three-step thermal ALD of Ru on Ru(10-15) using (ethylbenzene)(1,3-cyclohexadiene)Ru, then O3, then H2, doses: 10 Pa for 2 s then 100 Pa for 10 s then 100 Pa for 10 s, with 5 s purges, PhEt: ethylbenzene, chd: 1,3-cyclohexadiene
functional: a mean-field microkinetic model on rev-vdW-DF2 (worse than guessing on published processes)
remark: this model missed its lab check; every site acts as a step edge in the model; the precursor already loosens a ligand as it lands; the model has no sink for the precursor's carbon, so any that stays limits growth; no growth of Ru; that may be false, as this functional puts deposition too far uphill; not yet steady
net growth per cycle (GPC) of Ru at 100 °C: 0.051 atoms/nm²

amorphous oxide with a metal composition of In:Ga:Zn = 2:1:1, In atom (neighbours O at 2.02, 2.07, 2.08 and 2.27 Å; H at 2.44 Å; nearest metal Zn at 2.97 Å; 2.26 Å from the defect) at an O vacancy with one H 2.0 Å away (charge 0; as H on metal; the missing O was bonded to 1 In, 1 Ga and 1 Zn; the metals nearest to the vacant site are Ga at 1.7 Å, In at 2.3 Å, Zn at 2.6 Å, Zn at 2.9 Å and Ga at 3.4 Å)
functional: LAK on r²SCAN geometries
remark: a learned potential made the glass; this form is never the stable one in HSE06
spin-up minus spin-down s-electron count in the atomic PAW sphere: 0.001 electrons
p spin population ρp inside the atom's PAW sphere: 0.011 electrons
net spin of d character in the atom's projector augmented-wave sphere: 0.009 electrons

aqueous oxidation of the Si-Sb bond of Si(OH)3-SbH2 (a cluster model of antimony-doped silicon) by H2O2, 3 additional explicit water molecules, 1 M etchant, stepwise oxidation
functional: PBE0-D3(BJ)/SMD//B3LYP-D4
remark: this method missed its lab check
Gibbs free energy of the reactant complex relative to the separated reactants at 25 °C: 11.3 kJ mol⁻¹
ΔGIM relative to the sum of the isolated reactants (adduct intermediate, T = 25 °C): 68.0 kJ mol⁻¹
Gibbs free energy of TS2 (Sb–O bond formation, Si–Sb and O–O bond cleavage, H transfer) relative to the separated reactants at 25 °C: 82.9 kJ mol⁻¹
Gibbs free energy change from the separated reactants to the product complex at 25 °C: -407.3 kJ mol⁻¹

Re2/Al(111), most stable cluster geometry obtained, surface reaction not included
functional: RPBE
remark: the same calculation in r2SCAN+rVV10 missed its lab check; rests on an intact structure that is metastable against reacting with the surface
average adatom–adatom binding energy per atom of the cluster, isolated-adatom reference (positive = attractive): 0.77 eV
energy to remove one atom from the cluster as an isolated adatom: 1.55 eV
excess energy per atom relative to the bulk metal: 2.42 eV
cluster binding energy per atom with respect to atoms in vacuum (> 0 if bound): 4.62 eV

an extra Mo atom in amorphous Sc2O3, charge 0, mean over cells
functional: HSE06 on r²SCAN geometries
remark: not checked against measurements; a learned potential made the glass; a lower path may be missing
diffusion barrier for 10 Å of travel starting at the global-minimum site: 2.50 eV

hydroxylated hexagonal La2O3(0001), with 10.0 OH per nm², O atom (in AlClHO; bonded to H and Al; accepting an H bond from O) of the adsorbed product of the step O-AlMeCl* + H2O → O-AlCl(OH)* + CH4 (earlier: AlMe2Cl monomer binds at O-H and loses Me as CH4), coverage 0.83 per nm²
functional: PBEsol ΔSCF on r²SCAN+rVV10 geometries
remark: not checked against measurements; one of several forms of this termination; the surface is metastable, as it has a lower form; the product may have lower forms; a little less sure, as it converged slowly
ΔBE(O 1s) vs. gas-phase H2O (reference O bonded to 2 H): -4.29 eV

monoclinic ordered Sc0.125Al0.875N (Cm, no. 8), gold-for-aluminum substitution, atomically ordered alloy, substitution at the 2a Wyckoff site, 4 neighbouring N atoms, average site–N distance 1.91 Å
functional: HSE06
nearest-neighbour Au–N distance, charge state +4: 2.01 Å
Δr(Au) from the lattice site, q = +4: 0.68 Å
nearest-neighbour Au–N distance, charge state +1: 2.11 Å
Δr(Au) from the lattice site, q = +1: 0.32 Å
nearest-neighbour Au–N distance, charge state 0: 2.13 Å
Δr(Au) from the lattice site, q = 0: 0.30 Å

Be-Ge co-doped wurtzite AlN with 25% Be and 25% Ge on the cation sites, zero external stress, single Al24Be12Ge12N48 SQS cell, concerted ferroelectric switching via layered hexagonal geometry
functional: r²SCAN+rVV10
average anion displacement during polarization switching, measured against the cations: 1.196 Å
path-averaged dynamical charge of the anion: -2.96 e

MoOCl4 adsorbate on a bare m-HfO2(-111) slab, molecular adsorbate, areal density 0.76 nm⁻²
functional: ωB97M-V//r²SCAN+rVV10
remark: not checked against measurements
binding energy to the surface (negative if bound): -3.29 eV

bare Si(111), with adatoms and rest atoms (2×2), N atom (bonded to 2 C and Si, and to Si of the surface) of intact adsorbed SiMe3(NMe2), adsorbate coverage of 0.65 per nm²
functional: PBEsol ΔSCF on r²SCAN+rVV10 geometries
remark: not checked against measurements; the real surface's full reconstruction is left out
binding-energy offset of the N 1s XPS peak from that of N bonded to 2 C and one Si in gas-phase N-(trimethylsilyl)dimethylamine: 1.60 eV

bare, unpassivated (001) surface of the C54 polymorph of TiSi2, surface Si atom (bonded to 2 Si and 4 Ti, and to O of the adsorbate; 0.1 Å below the adsorbate-free surface's top heavy atom) beside reacted SO2 (split into 2 × O (on Si and Ti) and S (on Si and Ti)), adsorbate coverage of 0.64 per nm²
functional: r²SCAN ΔSCF on r²SCAN+rVV10 geometries
remark: its lab check passed, but had no case like this; the thin slab distorts; the surface is metastable, as it has a lower form; other products may be lower
BE(Si 2p3/2) relative to the Fermi edge with single-line experimental calibration: 99.87 eV
Si 2p3/2 CLS relative to the substrate component: 0.89 eV
initial-state term of ΔEB(Si 2p3/2) relative to the substrate line: 0.87 eV
final-state term of ΔEB(Si 2p3/2) relative to the substrate peak: 0.02 eV

wet-chemical Si-Si bond oxidation by aqueous peracetic acid in a SiF3-Si(OH)3 cluster representing silicon, 3 additional explicit water molecules, 1 M etchant, stepwise oxidation
functional: PBE0-D3(BJ)/SMD//B3LYP-D4
remark: this method missed its lab check
Gibbs free energy of the reactant complex relative to the separated reactants at 25 °C: 10.0 kJ mol⁻¹
Gibbs free energy of the first transition state (Si-O bond formation and H transfer) relative to the separated reactants at 25 °C: 22.8 kJ mol⁻¹
ΔGIM relative to the sum of the isolated reactants (adduct intermediate, T = 25 °C): 8.2 kJ mol⁻¹
relative Gibbs energy of TS2 at 25 °C (forming Si-O, breaking Si-Si and O-O, transferring H, separated reactants = 0): 22.2 kJ mol⁻¹
Gibbs free energy change from the separated reactants to the product complex at 25 °C: -556.4 kJ mol⁻¹